HSE06 on r²SCAN geometries predicts that the recoil ejection of O from the surface of α-cristobalite SiO2(101) with 4.9 F per nm² (kick 50° from the outward normal at a random open azimuth to the O atom, which has 2 O-Si bonds to the surface and lies 1.42 Å below the highest atom, 1.63 nm² cell at 0 K) (remark: not checked against measurements) has a frozen-atom removal energy (to take neutral O far away with every atom frozen) of 9.27 eV. r²SCAN+rVV10 gives the reaction O-H* + RuCpEt(CO)2 → O-Ru(C5H5)(CO)2* + C2H6 (RuCpEt(CO)2 = dicarbonyl(cyclopentadienyl)(ethyl)ruthenium) on amorphous Ta2O5 with 4.7 OH per nm² (1.27 nm² cell) (remark: not checked against measurements; one patch of a glass that a learned potential made; the slab has a lower form) a reaction energy (from the separated reactants to the adsorbed products) of -1.53 eV, a reaction energy (from the separated reactants to the separated products) of -1.28 eV, a reaction energy (from the separated reactants to the separated products, with the surface annealed) of -1.38 eV and a desorption energy of the gaseous product of 0.25 eV. r²SCAN on r²SCAN+rVV10 geometries gives a surface O atom (bonded to 4 Mg, and to Mo of the adsorbate; 0.5 Å above the adsorbate-free surface's top heavy atom) beside intact adsorbed MoO2Cl2 on bare MgO(100) (coverage 0.71 per nm²) (remark: a bond of the surface opens) a Bader charge of O (ground state) of -1.40 e and a Bader charge of O (with the core hole, counting its charge) of -0.87 e. r²SCAN predicts that an In atom (bonded to 5 O; 3.27 Å from the defect) at an O vacancy holding one H (charge -1; as H on metal; the missing O was bonded to 1 In and 3 Zn; nearest metals In at 1.4 Å, Zn at 2.2 Å, Zn at 2.4 Å, Zn at 3.0 Å and In at 3.2 Å) in amorphous InGaZnO<sub>4</sub> (a-InGaZnO<sub>4</sub>) (remark: not checked against measurements; a learned potential made the glass; metals trap two of the electrons, and in HSE06 such forms are almost never as stable as charge +1; includes a lasting rearrangement of the glass; without the cell's charged background, about 0.2 eV higher per unit of positive charge; with the core hole its sign may differ) has an initial-state In 1s binding-energy shift (relative to its element's mean in the defect-free film) of 0.30 eV and an initial-state In 1s binding-energy shift (relative to the same atom without the defect) of -0.03 eV. CCSD(T)//PBE0-D3(BJ) gives the gas-phase reaction BiH2(OMe) → BiH + MeOH (remark: not checked against measurements; spin-orbit coupling is treated only roughly) a reaction enthalpy at 298 K of -0.7 kJ/mol. r²SCAN gives a germanium dopant on a tungsten site in tungstic oxide (space group P2<sub>1</sub>/c, No. 14) a Bader charge of the Ge atom (defect charge +3) of 2.58 e, a Bader charge of the Ge atom (defect charge +2) of 2.60 e and a Bader charge of the Ge atom (defect charge -2) of 2.64 e. r²SCAN predicts that Ag at the coincidence interface of Cu(111) with N-terminated TiN(111) (one solute atom per 0.66 nm², matched at 4:3 surface cells, rotated by 30°, TiN strained by -2.4% and -2.4%) (remark: this method missed its lab check; an idealized interface, with no sites tried inside the TiN) has a Rice-Wang change in the work of separation per solute atom (negative if embrittling) (solute on the TiN fracture surface) of -0.24 eV and a change in the work of separation per area (solute on the TiN fracture surface) of -0.06 J/m². rev-vdW-DF2//r²SCAN+rVV10 predicts that tetrakis(dimethylamido)hafnium adsorbed on a full inhibitor layer of pyridine (bound by pyridine → C5H4N* + ½ H2; 4.7 per nm²), less one molecule per cell, on W (110), bare (1.48 nm² surface unit cell) (remark: not checked against measurements) has a molecular adsorption energy (negative if bound) of -0.91 eV. ωB97M-V//ωB97X-D3(BJ) gives gaseous SbMe(SMe) (name: (methanethiolato)(methyl)antimony) (remark: not checked against measurements) an adiabatic electron affinity of 1.30 eV. PBE0-D3(BJ)/SMD//B3LYP-D4 with no outer waters and a literature proton hydration energy gives the acid ionization [Zn(C<sub>2</sub>H<sub>6</sub>O<sub>7</sub>P<sub>2</sub>)(H<sub>2</sub>O)<sub>4</sub>](aq) ⇌ H⁺(aq) + [Zn(C<sub>2</sub>H<sub>5</sub>O<sub>7</sub>P<sub>2</sub>)(H<sub>2</sub>O)<sub>4</sub>]⁻(aq) (ligand, in any protonation state: 1-hydroxyethane-1,1-diphosphonate) (remark: the same calculation in ωB97M-V/SMD missed its lab check; the method's mean absolute error on like measurements is 4.1 log units) a pKa at 25 °C of 5.2. rev-vdW-DF2 gives an ordered monolayer of the phosphonic acid C11H25O3P (R-PO(OH)2 → RPO3H* + ½ H2, R = undecyl) on bare (111)-oriented copper surface (Γ = 5.21 molecules nm⁻², 2/cell) (remark: this kind of calculation missed its lab check; such tilts were far too large) a mean tilt of the tails from the surface normal of 30 degrees. r²SCAN+rVV10 gives polar o-phase (Pca21) HfO<sub>2</sub> containing uncompensated O vacancies at a site concentration of 4.69% (mechanically free, Hf<sub>32</sub>O<sub>61</sub> cell, homogeneous polarization reversal along the pathway through the tetragonal polymorph) (remark: not checked against measurements) a switching barrier of 78.7 meV per formula unit, an energy of the reversed state relative to the start, with the dopants left in place of 0.0 meV per formula unit and a spontaneous polarization (half the charge switched along c) of 56.0 μC/cm².